Simulation summary

Within r²SCAN+rVV10 shifted to the HSE06 gap, KLaMnTe₃ (space group Cmcm) is found to have a n (E ∥ a, λ = 589 nm) of 2.86, a b-axis refractive index at 589 nm of 2.60 and a c-axis refractive index at 589 nm of 2.90.
Within r²SCAN shifted to the HSE06 gap, O₆Pb₂PuRb (space group R3) is found to have an ordinary refractive index at 589 nm of 2.66 and a c-axis refractive index at 589 nm of 2.39.
Within r²SCAN shifted to the HSE06 gap, BaCd₂K₂O₄ (space group C2/m) is found to have a refractive index at 589 nm for light polarized at 19° to a of 1.85, a b-axis refractive index at 589 nm of 1.88 and a refractive index at 589 nm at 56° to the c axis of 2.07.
Within r²SCAN shifted to the HSE06 gap, AlCr₂CsO₈ (space group C2/m) is found to have a refractive index (589 nm, nearly ⊥ bc plane) of 2.00, a b-axis refractive index at 589 nm of 2.04 and a refractive index at 589 nm at 3° to the c axis of 2.04.
Within r²SCAN+rVV10 shifted to the HSE06 gap, C₂₀H₃₀F₆FeP (space group C2/m) is found to have a b-axis refractive index at 589 nm of 1.61, a refractive index at 589 nm at 8° to the c axis of 1.61 and a refractive index (589 nm, nearly ⊥ bc plane) of 1.70.
Within r²SCAN+U shifted to the HSE06 gap, TlCrF3 (space group P4/mbm) is found to have an ordinary refractive index at 589 nm of 1.99 and a c-axis refractive index at 589 nm of 1.87.
LiTl3Pa2Se6 (space group C2/m) was studied in r²SCAN+rVV10 shifted to the HSE06 gap, where its index of refraction at 589 nm almost perpendicular to the ab-plane equals 2.67, its real part of the refractive index at 589 nm with the electric field 10° off the b axis equals 2.70 and its refractive index at 589 nm for light polarized at 4° to a equals 2.81.
Within r²SCAN shifted to the HSE06 gap, MgSe₂Zr (space group P6₃/mmc) is found to have an ordinary refractive index at 589 nm of 3.46 and a c-axis refractive index at 589 nm of 3.09.
CaHNa₂Sb (space group P4/mmm) was studied in r²SCAN shifted to the HSE06 gap, where its ordinary refractive index at 589 nm equals 3.73 and its c-axis refractive index at 589 nm equals 2.74.
AgKSe₂Zn (space group Cmme) was studied in r²SCAN+rVV10 shifted to the HSE06 gap, where its n (E ∥ a, λ = 589 nm) equals 2.53, its b-axis refractive index at 589 nm equals 2.43 and its c-axis refractive index at 589 nm equals 2.53.
Cs₃NaSe₈U₃ (space group R3̄m) was studied in r²SCAN+rVV10 shifted to the HSE06 gap, where its ordinary refractive index at 589 nm equals 2.96 and its c-axis refractive index at 589 nm equals 2.15.
LiSH (space group Ama2) was studied in r²SCAN shifted to the HSE06 gap, where its n (E ∥ a, λ = 589 nm) equals 1.76, its b-axis refractive index at 589 nm equals 1.80 and its c-axis refractive index at 589 nm equals 1.80.
F₆TiTl₃ (space group Immm) was studied in r²SCAN+U shifted to the HSE06 gap, where its n (E ∥ a, λ = 589 nm) equals 1.87, its b-axis refractive index at 589 nm equals 1.78 and its c-axis refractive index at 589 nm equals 1.85.
Within r²SCAN+rVV10 shifted to the HSE06 gap, C₁₂H₂₄Cl₂CuMn₂N₄O₈ (space group P1̄) is found to have a refractive index at 589 nm for light polarized at 10° to a of 1.57, a real part of the refractive index at 589 nm with the electric field 27° off the b axis of 1.59 and a refractive index at 589 nm at 48° to the c axis of 1.68.
Bi₂O₂S (bismuth oxysulfide) (space group P3̄m1) was studied in r²SCAN shifted to the HSE06 gap+SOC, where its ordinary refractive index at 589 nm equals 3.81 and its c-axis refractive index at 589 nm equals 3.79.
MgFeVO4 (space group P41) was studied in r²SCAN+U shifted to the HSE06 gap, where its ordinary refractive index at 589 nm equals 2.62 and its c-axis refractive index at 589 nm equals 2.72.
Within r²SCAN shifted to the HSE06 gap+SOC, BiF₃ (bismuth trifluoride) (space group P3̄c1) is found to have an ordinary refractive index at 589 nm of 1.97 and a c-axis refractive index at 589 nm of 1.98. In the lab, BiF3 (cubic, Fm-3m) shows a refractive index of 1.74 (at 589 nm). In the lab, BiF3 (phase not stated) shows a refractive index of 1.74 (at 589 nm).
MnNa₂PuS₄ (space group P2/m) was studied in r²SCAN shifted to the HSE06 gap, where its refractive index at 589 nm for light polarized at 7° to a equals 2.18, its index of refraction at 589 nm almost perpendicular to the ab-plane equals 2.32 and its b-axis refractive index at 589 nm equals 2.54.
Cu₂MgMn₄O₂₄P₆ (space group P1) was studied in r²SCAN+U shifted to the HSE06 gap, where its refractive index at 589 nm at 33° to the c axis equals 1.79, its refractive index at 589 nm for light polarized at 46° to a equals 1.89 and its real part of the refractive index at 589 nm with the electric field 19° off the b axis equals 1.95.
FeO₆P₂Tl₂ (space group C2/m) was studied in r²SCAN+U shifted to the HSE06 gap, where its refractive index at 589 nm at 19° to the c axis equals 2.08, its b-axis refractive index at 589 nm equals 2.09 and its refractive index at 589 nm for light polarized at 13° to a equals 2.11.
Within r²SCAN+rVV10 shifted to the HSE06 gap, Ba₆Bi₃P (space group P2₁/c) is found to have a refractive index (589 nm, nearly ⊥ bc plane) of 3.62, a b-axis refractive index at 589 nm of 3.83 and a refractive index at 589 nm at 6° to the c axis of 3.81.
LaZnInTe3 (space group Cmcm) was studied in r²SCAN+rVV10 shifted to the HSE06 gap, where its n (E ∥ a, λ = 589 nm) equals 4.03, its b-axis refractive index at 589 nm equals 3.64 and its c-axis refractive index at 589 nm equals 3.51.
BF₃Na₂O₄S (space group P1̄) was studied in r²SCAN shifted to the HSE06 gap, where its refractive index at 589 nm for light polarized at 53° to a equals 1.46, its real part of the refractive index at 589 nm with the electric field 29° off the b axis equals 1.46 and its refractive index at 589 nm at 24° to the c axis equals 1.47.
F₆KTl₃ (space group I4/m) was studied in r²SCAN shifted to the HSE06 gap, where its ordinary refractive index at 589 nm equals 1.74 and its c-axis refractive index at 589 nm equals 1.75.